First-principles data

* Ca4Ga6O13 (space group I-43m): DFT (r2SCAN) self-trapping energy of the hole polaron 0.89 eV, single-particle level of the hole polaron measured from the VBM 1.96 eV, energy level above the VBM of a hole self-trapped on O 1.96 eV
* ordered BaHf<sub>0.5</sub>Ti<sub>0.5</sub>O<sub>3</sub> (space group Fm-3m, No. 225): DFT (r2SCAN) self-trapping energy of the hole polaron 0.27 eV, single-particle level of the hole polaron measured from the VBM 1.05 eV
* KTiO(OH)<sub>3</sub> (space group R-3, No. 148): r2SCAN+rVV10 self-trapping energy of the hole polaron 1.12 eV, single-particle level of the hole polaron measured from the VBM 2.81 eV, energy level above the VBM of a hole self-trapped on O 2.81 eV
* Ge2SiS6 (space group Ibam): DFT (r2SCAN) (remark: no self-trapped carrier was found) self-trapping energy of the hole polaron 0.00 eV
* RbAcS2 (space group R-3m): r2SCAN+rVV10 self-trapping energy of the hole polaron 0.25 eV, single-particle level of the hole polaron measured from the VBM 0.86 eV